DFT results

α-cristobalite SiO2(101) with 4.9 single silanols per nm², surface O atom (bonded to Si, and to Hf of the adsorbate; 0.3 Å below the adsorbate-free surface's top heavy atom) beside the adsorbed product of the step O-Hf(C5H5)(NMe2)2* + MeOH → O-Hf(C5H5)(NMe2)(OMe)* + HNMe2 (earlier: HfCp(NMe2)3 binds at O-H and loses NMe2 as HNMe2), coverage 0.61 per nm²; HSE06 ΔSCF on r²SCAN+rVV10 geometries (remark: its lab check passed, but had no case like this; the product may have lower forms); oxygen 1s ionisation energy referred to the adsorbate-free surface's vacuum level after calibration against a single measured line: 536.52 eV; EB(O 1s) − EB(substrate O 1s): -1.43 eV